Computed values

The neutral O interstitial in GaRh5S8 in I-4m2 (28-atom cell, chemical potentials of the pure elements) was studied in DFT-PBEsol, where its E_form equals -1.0 eV.
Within DFT-r2SCAN, a neutral Si vacancy (site 3 of 4) in Si4C in C2/m (30-atom cell, Si-rich) is found to have an E_form of 1.4 eV.
Within DFT-PBEsol, a neutral Ba vacancy in Ba2SrIn2As4 in P-1 (36-atom cell, from the pure elements) is found to have an E_form of 3.6 eV.
A neutral Ge-on-N antisite defect in Ca3GeN in Pm-3m (35-atom cell, chemical potentials of the pure elements) was studied in DFT-HSE06 (remark: doubtful: it includes the strain energy of another functional's geometry), where its E_form equals 3.5 eV.
Within PET-OMat-S (machine-learned potential), a neutral S-site vacancy in In2CuS2Se2 in C2 (35-atom cell, chemical potentials of the pure elements) is found to have an E_form of 0.7 eV.
A neutral Ir vacancy (site 1 of 3) in K3Ir2O6 in R-3 (44-atom cell, from the pure elements) was studied in DFT-PBEsol (remark: doubtful: the cells may be in different spin or electronic states, so their differences needn't come from the stated change), where its E_form equals 2.3 eV.
A neutral vanadium-site vacancy (site 2 of 6) in V16SiC4 in C2/m (42-atom cell, chemical potentials of the pure elements) was studied in DFT-r2SCAN, where its E_form equals 4.5 eV.
Within DFT-PBEsol, a neutral Zr-site vacancy (next to 2 La and 10 Zr) in Zr8La in I4/mmm (27-atom simulation cell, Zr-rich chemical potentials) is found to have an E_form of 1.4 eV.
A neutral Au-site vacancy (site 2 of 2) in BiAu3Pd12 in P4/mmm (32-atom cell, chemical potentials of the pure elements) was studied in r2SCAN+SOC (remark: doubtful: it includes the strain energy of another functional's geometry), where its E_form equals 1.6 eV.
Within DFT-PBEsol, a neutral Au interstitial in Ba2Au3Zn4Ge in P-4m2 (30-atom cell, from the pure elements) is found to have an E_form of 0.9 eV.
A neutral native O interstitial in Zn2ScSbO6 in R3 (40-atom cell, chemical potentials of the pure elements) was studied in vdW-DF-cx (remark: doubtful: it includes the strain energy of another functional's geometry), where its E_form equals 1.7 eV.
A neutral Si-site vacancy (site 5 of 6) in Ni4Pd3PtSi8 in Pm (32-atom cell, chemical potentials of the pure elements) was studied in r2SCAN+SOC (remark: doubtful: it includes the strain energy of another functional's geometry), where its E_form equals 1.1 eV.
Within r2SCAN+SOC, a neutral Au-site vacancy (9-fold site) in Au4Ca3Ge2 in C2/m (36-atom cell, chemical potentials of the pure elements) (remark: doubtful: it includes the strain energy of another functional's geometry) is found to have an E_form of 1.5 eV.
Within optPBE-vdW, a neutral S-site vacancy (next to 2 Sn and 1 W) in a sheet of SnW2TaS8 (36-atom cell, chemical potentials of the pure elements) (remark: doubtful: it includes the strain energy of another functional's geometry) is found to have an E_form of 0.9 eV.
A neutral native P interstitial in PdPt4CrP in P4/mmm (28-atom cell, chemical potentials of the pure elements) was studied in DFT-r2SCAN (remark: doubtful: this method may have relaxed the cell to another structure than the given one), where its E_form equals 2.0 eV.
Within DFT-PBEsol, the neutral H interstitial in AlPd3 in P4/mbm (32-atom simulation cell, Al-rich chemical potentials) is found to have an E_form of -0.5 eV.